- zinc-blende Si$_{0.5}$Ge$_{0.5}$, strained +2.4% in shear between [001] and [110]: r²SCANh theoretical band gap 1.07 eV; vs measured: Si0.5Ge0.5 (alloy, amorphous): optical gap 1.45 eV (film, hydrogenated a-Si,Ge:H, about 50 at.% Ge, glow discharge, Tauc plot)
- Ca2AgAu5Ga4 (Immm): r2SCAN meta-GGA theoretical band gap 0.00 eV
- YZrBi (I4/mmm, #139), in the unit cell of ScZrBi: DFT-LDA theoretical band gap 0.00 eV
- K$_{2}$CdTe$_{2}$ (Ibam, #72): HSE06 hybrid DFT theoretical band gap 2.67 eV
- ordered Mg$_{0.25}$Cd$_{0.75}$Te (R3m, #160): r²SCAN0 theoretical band gap 2.77 eV
- ordered BaHf$_{0.5}$Zr$_{0.5}$N$_{2}$ (I$\bar{4}$, #82): RS-DDH theoretical band gap 3.29 eV
- Ta2NbWAg2 (Cmmm): HSE06 hybrid DFT theoretical band gap 0.00 eV
- Rh2NiSb (I4/mmm): HSE06 hybrid DFT theoretical band gap 0.00 eV
- NaLaHgBr$_{6}$ (P312, #149), at p = 1 GPa: HSEsol theoretical band gap 3.14 eV
- CaSrBiAsO$_{6}$ (R3, #146): HISS+SOC theoretical band gap 3.48 eV
- MgHf2Pd3 (P4/mmm): HSE06 hybrid DFT theoretical band gap 0.00 eV
- ordered AlP$_{0.25}$As$_{0.5}$Sb$_{0.25}$ (Pmm2, #25): HSE06 hybrid DFT theoretical band gap 1.38 eV
- CuHg$_{2}$BS$_{4}$ (I$\bar{4}$, #82), +1.5% uniaxial strain parallel to [100]: HSE06 hybrid DFT theoretical band gap 1.25 eV
- ordered In$_{0.25}$Al$_{0.5}$Ga$_{0.25}$As$_{0.25}$P$_{0.75}$ (Pm, #6): HSE06 hybrid DFT theoretical band gap 1.99 eV
- HT-lithium cobalt oxide: SCAN0 theoretical band gap 5.81 eV
- Ta$_{4}$W (R$\bar{3}$m, #166), -4.5% strain along [11$\bar{2}$0], no Poisson relaxation: DFT (PBEsol) theoretical band gap 0.00 eV
- Mg2SnGeAs4 (I-4): HSE06 hybrid DFT theoretical band gap 1.39 eV
- MgCd$_{2}$S$_{2}$Se (I$\bar{4}$m2, #119), (001) plane strained biaxially by +2.4%: DFT (PBEsol) theoretical band gap 1.34 eV
- HfPt$_{2}$Au (I4/mmm, #139): DFT (PBEsol) theoretical band gap 0.00 eV
- Ag$_{2}$HfCl$_{2}$Br$_{4}$ (C2/m, #12): DD-r²SCANH theoretical band gap 4.17 eV
- NaAgC$_{2}$N$_{2}$ (R$\bar{3}$m, #166): HSE06 hybrid DFT theoretical band gap 3.65 eV
- Mg5ZnO6 (R32), +1% biaxial strain in the (0001) plane: M06-SX theoretical band gap 4.65 eV
- Sr$_{2}$MnPbTe$_{4}$ (P2/m, #10): optB88-vdW theoretical band gap 0.89 eV
- Ba$_{3}$Hf$_{2}$O$_{7}$ (I4/mmm, #139), (100) plane strained biaxially by -0.75%: DFT (PBEsol) theoretical band gap 3.50 eV